Within PBE, InN is found to have a formation energy of -0.05 eV/atom. Experiment gives it a formation enthalpy of -17.6 kJ/mol (wurtzite, 298 K).
tetragonal KLaO6Zr2 (space group P4/mmm, #123) was studied in PBEsol, where its formation energy equals -3.30 eV/atom.
trigonal PbS4Zr (space group P3m1, #156) was studied in PBE0@PBE, where its calculated smallest direct gap equals 1.826 eV.
CdHg2Se3 (space group P3m1) was studied in PBE0 (remark: doubtful: the run may have ended in a false, metastable or unconverged electronic or spin state), where its calculated smallest direct gap equals 0.385 eV.